{"formula": "MgRh2", "sg": "Fd-3m", "xc": "HSE06", "ν (Hill average)": 0.318}
{"formula": "FeSN", "sg": "Pmn21", "xc": "PBEsol", "ν (Hill average)": 0.207, "polycrystalline longitudinal sound velocity [km s⁻¹]": 9.022, "transverse elastic wave velocity in the polycrystal [km s⁻¹]": 5.483, "Debye characteristic temperature from elastic data [K]": 840.3}
{"formula": "AlSr3O", "sg": "Pm-3m", "xc": "MACE-MPA-0 (machine-learned potential)", "ν (Hill average)": 0.202, "polycrystalline longitudinal sound velocity [km s⁻¹]": 4.607, "transverse elastic wave velocity in the polycrystal [km s⁻¹]": 2.817, "Debye characteristic temperature from elastic data [K]": 306.1}
{"formula": "HgLiK2F6", "sg": "Fm-3m", "xc": "SevenNet-0 (machine-learned potential)", "ν (Hill average)": 0.320, "polycrystalline longitudinal sound velocity [km s⁻¹]": 3.612, "transverse elastic wave velocity in the polycrystal [km s⁻¹]": 1.859, "Debye characteristic temperature from elastic data [K]": 249.7}